Computed values

Within PBEsol on HSE06 geometries, Be on Al's site next to S on N's site in wurtzite AlN (P63mc) (charge +1, spin 1/2, about Cs symmetry, nucleus: S with 1 Be at 2.04 Å and 3 Al at 2.21 to 2.30 Å, part of the defect, 3.11 Å from the atom with the most spin) is found to have a ³³S nuclear quadrupole coupling constant of -3.17 MHz and a N↑ − N↓ in the atom's Voronoi cell of 0.044 electrons. Within DD-PBE0 on HSE06 geometries, the S_P–Vac_In pair in zincblende indium phosphide (F-43m) (charge 0, spin 1, about Cs symmetry, nucleus: S with 3 In at 2.54 to 2.55 Å, part of the defect, 4.33 Å from the atom with the most spin) (remark: the ground state is unsure) is found to have a ³³S nuclear quadrupole coupling constant of 16.0 MHz and a N↑ − N↓ in the atom's Voronoi cell of 0.011 electrons. The Li_Ga–S_N pair in hexagonal gallium nitride (charge 0, spin 1/2, about Cs symmetry, nucleus: S with 3 Ga at 2.23 to 2.25 Å and 1 Li at 2.25 Å, part of the defect, 3.19 Å from the atom with the most spin) was studied in DD-PBE0 on HSE06 geometries, where its ³³S nuclear quadrupole coupling constant equals 8.00 MHz and its N↑ − N↓ in the atom's Voronoi cell equals 0.032 electrons. S_O in ordered Hf0.5Zr0.5O2 (Pc) (polar orthorhombic phase, Hf and Zr in alternate (001) planes, charge +1, spin 1/2, on the O site with 2 Hf and 1 Zr at a mean 2.11 Å, about C1 symmetry, nucleus: S with 2 Hf at 2.37 to 2.47 Å, 1 Zr at 2.50 Å and 2 O at 2.60 to 2.65 Å, part of the defect and with the most spin) was studied in r2SCAN on HSE06 geometries (remark: this charge is never the stable one), where its ³³S nuclear quadrupole coupling constant equals -33.5 MHz and its N↑ − N↓ in the atom's Voronoi cell equals 0.610 electrons. Within r2SCAN on HSE06 geometries, the S_O–Cu_i pair in monoclinic hafnium oxide (P21/c) (charge +2, spin 1/2, on the O site with 3 Hf at a mean 2.08 Å, about C1 symmetry, nucleus: S with 1 Cu at 2.25 Å and 3 Hf at 2.40 to 2.49 Å, part of the defect, 2.25 Å from the atom with the most spin) is found to have a ³³S nuclear quadrupole coupling constant of -18.1 MHz and a N↑ − N↓ in the atom's Voronoi cell of 0.156 electrons. Within PBEsol on HSE06 geometries, the S_C–Vac_Si pair in 4H-silicon carbide (4H polytype, charge -1, spin 1/2, on the hexagonal site of C and the quasi-cubic site of Si, about C1 symmetry, nucleus: S with 3 Si at 2.16 to 2.18 Å, part of the defect, 3.02 Å from the atom with the most spin) is found to have a ³³S nuclear quadrupole coupling constant of 11.8 MHz and a N↑ − N↓ in the atom's Voronoi cell of 0.020 electrons.